Simulation summary

a single Mn adatom on Cu(100) under 3% of biaxial tension was studied in transition-state theory on PBEsol with r²SCAN+rVV10's prefactor (remark: not checked against measurements; the prefactor is assumed, and may be tenfold off), where its exchange rate per path with a surface atom at 25 °C equals 720 s⁻¹, its exchange rate per path with a surface atom at 100 °C equals 64000 s⁻¹, its exchange rate per path with a surface atom at 250 °C equals 1.1e+07 s⁻¹ and its exchange rate per path with a surface atom at 400 °C equals 1.8e+08 s⁻¹.